First-principles data

Ti3InN4 [Pm-3m, No. 221], C_N center (next to 6 Ti), sublattice concentration 1/16 by DFT-PBE (remark: doubtful: it includes the strain energy of another functional's geometry) -> substitution energy 1.13 eV
TaS2, Cl substituting for S in a sheet, 1 in 24 by DFT-r2SCAN (remark: doubtful) -> substitution energy -0.75 eV
ordered Y2Hf0.5Zr0.5O5 [Amm2, No. 38], Sc_Y center (site 1 of 2), sublattice concentration 1/8 by DFT (LDA) (remark: doubtful: it includes the strain energy of another functional's geometry) -> substitution energy 0.27 eV
WAl5 [P6322], In substituting for Al (site 2 of 3), 1 in 30 by PET-OMat-S (machine-learned potential) -> substitution energy 1.36 eV
FeSi-type cobalt monosilicide, Ge_Si center, sublattice concentration 1/16 by DFT-PBEsol (remark: doubtful) -> substitution energy 1.02 eV
Sr3P4 [Cc, No. 9], S_P center (8-fold site), sublattice concentration 1/16 by MACE-MPA-0+D3(BJ) (machine-learned potential) -> substitution energy -0.85 eV
caesium silver bismuth chloride double perovskite, Ti_Bi center, sublattice concentration 1/4 by DFT-r2SCAN (remark: doubtful: it includes the strain energy of another functional's geometry) -> substitution energy -2.52 eV
berndtite (stannic sulfide) [P-3m1, No. 164], Sb_Sn center, biaxial ε_∥ = -1.6% on (0001), doping level 1/18 by vdW-DF-C09 (remark: doubtful: it includes the strain energy of another functional's geometry) -> substitution energy 1.08 eV
HfSi4C5 [I-4, No. 82], B_C center (next to 4 Si), sublattice concentration 1/20 by DFT-r2SCAN -> substitution energy 2.04 eV
ordered Sn0.25Ge0.75 [P3m1, No. 156], P_Ge center (next to 1 Ge and 3 Sn), sublattice concentration 1/27 by PBE+D3(BJ) -> substitution energy 0.10 eV
MgZn5O6 [P3m1, No. 156], N_O center (site 2 of 6), sublattice concentration 1/18 by DFT-PBE -> substitution energy 4.50 eV
CsCdBr3 (cesium cadmium tribromide) [P63/mmc, No. 194], Sb_Cd center, sublattice concentration 1/6 by DFT-PBEsol -> substitution energy 2.56 eV
ordered In0.5Ga0.5N [P3m1, No. 156], O_N center (next to 1 Ga and 3 In), 1 in every 18, with +0.75% equibiaxial strain parallel to (0001) in the ordered crystal's frame by MACE-MPA-0 (machine-learned potential) -> substitution energy -2.79 eV
PtAl2 [I4/mmm], Cu substituting for Pt, under +1% of biaxial strain in the (001) plane, 1 in 8 by DFT-PBE (remark: doubtful: it includes the strain energy of another functional's geometry) -> substitution energy 2.11 eV
ordered CdSe0.5Te0.5 [R3m, No. 160], P_Se center, sublattice concentration 1/7 by DFT-r2SCAN -> substitution energy 2.06 eV
rock-salt TaC [Fm-3m], B substituting for C, 1 in 16 by DFT-r2SCAN (remark: doubtful: it includes the strain energy of another functional's geometry) -> substitution energy 0.14 eV